Ti₄Ta₃NbC₈ [P-1], neutral antisite niobium on the tantalum sublattice (site 1 of 2), 32-atom cell / PBEsol / electronic DOS in a window of about ±0.4 eV centered on the Fermi energy 0.301 states/eV per atom
CoPd3Ni4 [C2/m], Fe substituting for Co, 1 in 4 / HSE06 (remark: doubtful: the cells may be in different spin or electronic states, so their differences needn't come from the stated change) / electronic DOS in a window of about ±0.4 eV centered on the Fermi energy 0.311 states/eV per atom / spin polarization around the Fermi energy -31.77 % / total spin moment ms of the cell 28.17 μ_B
CoPd2Ni [R3m] / r2SCAN / electronic DOS in a window of about ±0.4 eV centered on the Fermi energy 1.038 states/eV per atom / spin polarization around the Fermi energy -63.66 % / maximum site-projected spin moment 2.071 μ_B
211 MAX phase Ta₂AlC, neutral vacancy on the aluminum sublattice, 32-atom cell / revTPSS / electronic DOS in a window of about ±0.4 eV centered on the Fermi energy 0.388 states/eV per atom
dititanium carbide [I4₁/amd] / LDA / electronic DOS in a window of about ±0.4 eV centered on the Fermi energy 0.545 states/eV per atom
Ni₉ZnSb₂ [P4/mmm] / r2SCAN / electronic DOS in a window of about ±0.4 eV centered on the Fermi energy 0.585 states/eV per atom / spin polarization around the Fermi energy -19.27 % / maximum site-projected spin moment 0.528 μ_B
Ta₂NbB₆ [P-31m], neutral vacancy on the tantalum sublattice, 27-atom cell / rMS-RPBEl / electronic DOS in a window of about ±0.4 eV centered on the Fermi energy 0.231 states/eV per atom
La6In2NF [Fm-3m] / rev-vdW-DF2 / electronic DOS in a window of about ±0.4 eV centered on the Fermi energy 0.642 states/eV per atom